Calculated properties

When an isolated [0001] wire in vacuum, 0.82 nm in diameter, of Si₂V (P6₂22) (periodic V₉Si₁₈ cell of 27 atoms, current parallel to the wire, at 300 K) is calculated with r²SCAN (remark: not checked against measurements; magnetic here, unlike the bulk, perhaps spuriously), the ballistic Landauer conductance at μ − EF = -0.2 eV is 1.22 G₀, the ballistic Landauer conductance at μ − EF = -0.1 eV is 1.38 G₀, the ballistic Landauer conductance at μ − EF = +0.1 eV is 1.36 G₀ and the ballistic Landauer conductance at μ − EF = +0.2 eV is 1.25 G₀.

We ran GGA-PBEsol on an isolated [110] wire in vacuum, 0.99 nm in diameter, of Co (Fm3̄m) (18-atom repeat unit, axial transport at 300 K) (remark: not checked against measurements; a lower magnetic state may have been missed) and found that its ballistic Landauer conductance at μ − EF = -0.2 eV is 14.2 G₀, its ballistic Landauer conductance at μ − EF = -0.1 eV is 13.5 G₀, its ballistic Landauer conductance at μ − EF = +0.1 eV is 14.2 G₀ and its ballistic Landauer conductance at μ − EF = +0.2 eV is 13.9 G₀.

We ran PBEsol + non-self-consistent spin-orbit coupling on rescaled r2SCAN geometries on an isolated [001] wire in vacuum, 0.49 nm in diameter, of SiTa₂ (I4/mcm) (periodic Ta₄Si₂ cell of 6 atoms, current parallel to the wire, at 300 K) (remark: not checked against measurements; very sensitive to the Fermi level; run without spin, though it may be magnetic) and found that its ballistic Landauer conductance at μ − EF = -0.2 eV is 2.70 G₀, its ballistic Landauer conductance at μ − EF = -0.1 eV is 2.05 G₀, its ballistic Landauer conductance at μ − EF = +0.1 eV is 1.58 G₀ and its ballistic Landauer conductance at μ − EF = +0.2 eV is 2.35 G₀.

We ran PBEsol on rescaled r2SCAN geometries on an isolated [100] wire in vacuum, 0.59 nm in diameter, of AlNb₃ (Pm3̄n) (periodic Al₂Nb₆ cell of 8 atoms, current parallel to the wire, at 300 K) (remark: not checked against measurements; functionals differ widely on its moments) and found that its ballistic Landauer conductance at μ − EF = -0.2 eV is 3.74 G₀, its ballistic Landauer conductance at μ − EF = -0.1 eV is 3.69 G₀, its ballistic Landauer conductance at μ − EF = +0.1 eV is 4.86 G₀ and its ballistic Landauer conductance at μ − EF = +0.2 eV is 3.42 G₀.

We ran r²SCAN on an isolated [111] wire in vacuum, 0.45 nm in diameter, of AlOs (Pm3̄m) (periodic Al₃Os₃ cell of 6 atoms, current parallel to the wire, at 300 K) (remark: not checked against measurements; another spin state competes) and found that its ballistic Landauer conductance at μ − EF = -0.2 eV is 3.99 G₀, its ballistic Landauer conductance at μ − EF = -0.1 eV is 4.00 G₀, its ballistic Landauer conductance at μ − EF = +0.1 eV is 3.99 G₀ and its ballistic Landauer conductance at μ − EF = +0.2 eV is 3.97 G₀.

When an isolated [100] wire in vacuum, 0.62 nm in diameter, of CTa (Fm3̄m) (periodic Ta₆C₆ cell of 12 atoms, current parallel to the wire, at 300 K) is calculated with PBEsol + non-self-consistent spin-orbit coupling on rescaled r2SCAN geometries (remark: not checked against measurements), the ballistic Landauer conductance at μ − EF = -0.2 eV is 3.00 G₀, the ballistic Landauer conductance at μ − EF = -0.1 eV is 3.21 G₀, the ballistic Landauer conductance at μ − EF = +0.1 eV is 3.63 G₀ and the ballistic Landauer conductance at μ − EF = +0.2 eV is 3.91 G₀.

When a free-standing 1.01 nm diameter [0001] nanowire of NbSi2 (P6222) (36 atoms per repeat, as Nb12Si24, 300 K, current along the wire) is calculated with RPBE on rescaled r2SCAN geometries (remark: not checked against measurements; partly reconstructed from the ideal cut; functionals differ widely on its moments; its moments gain little, and may vanish with more k-points), the conductance in the ballistic limit is 3.41 G₀, the ballistic electrical conductance divided by cross-section area is 0.325 ×10¹⁵ S/m², the ballistic conductance per unit area relative to bulk is 0.956 and the relative conductivity σ/σ_bulk (constant-τ approximation, same τ for both) is 0.310.

When an isolated [101̄0] wire in vacuum, 0.56 nm in diameter, of Re (P6₃/mmc) (8-atom repeat unit, axial transport at 300 K) is calculated with RPBE on rescaled r2SCAN geometries (remark: not checked against measurements), the ballistic Landauer conductance at μ − EF = -0.2 eV is 3.36 G₀, the ballistic Landauer conductance at μ − EF = -0.1 eV is 2.80 G₀, the ballistic Landauer conductance at μ − EF = +0.1 eV is 5.17 G₀ and the ballistic Landauer conductance at μ − EF = +0.2 eV is 3.17 G₀.

We ran RPBE on rescaled r2SCAN geometries on an isolated [100] wire in vacuum, 0.93 nm in diameter, of Mo₂N (I4₁/amd) (periodic Mo₁₆N₈ cell of 24 atoms, current parallel to the wire, at 300 K) (remark: not checked against measurements) and found that its ballistic Landauer conductance at μ − EF = -0.2 eV is 6.31 G₀, its ballistic Landauer conductance at μ − EF = -0.1 eV is 5.01 G₀, its ballistic Landauer conductance at μ − EF = +0.1 eV is 5.92 G₀ and its ballistic Landauer conductance at μ − EF = +0.2 eV is 3.69 G₀.

We ran RPBE on rescaled PBEsol geometries on an isolated [110] wire in vacuum, 0.46 nm in diameter, of Ni (Fm3̄m) (4-atom repeat unit, axial transport at 300 K) (remark: not checked against measurements) and found that its conductance in the ballistic limit is 3.99 G₀, its ballistic electrical conductance divided by cross-section area is 1.73 ×10¹⁵ S/m², its ballistic conductance per unit area relative to bulk is 0.993, its relative conductivity σ/σ_bulk (constant-τ approximation, same τ for both) is 1.20 and its percentage of ballistic conductance carried by majority-spin electrons is 38 %.